Formula, Case, Functional, Remark, Transition level above valence band of Ge (0/-1) [eV], Transition level below conduction band of Ge (0/-1) [eV], Transition level above valence band of amorphous Al2O3 (0/-1) [eV], Transition level below conduction band of amorphous Al2O3 (0/-1) [eV]
germanium vacancy close to the Ge(001)/Al₂O₃ interface, "0.6 Å into the Ge from interface 1, the upper (001) face of Ge against Al2O3, at a site bonded to 2 Ge + 2 O", DFT-HSE06, one site in one model; one charge is only metastable; includes a wider rearrangement of the stack; the carrier is trapped on other atoms nearby; its rebonding leaves an atom further out short of a bond; not converged with the cell's size; this method missed its lab check, -0.02, 0.68, 2.26, 3.17